[r2SCAN molecular dynamics] Si (elemental silicon) in Fd3̄m, primary knock-on silicon atom, bonded to 4 Si, 144-atom cell at 0 K, kicked about 3° off [110], 37° from pointing at a bonded neighbour, on a line that passes 0.2 Å from the Si atom 3.8 Å ahead (remark: not checked against measurements; may be too low, as the damage wasn't relaxed): displacement threshold energy E_d for creating a stable defect of any kind = 13.7 eV, E_d (Frenkel defect, not necessarily of the primary knock-on atom) = 13.7 eV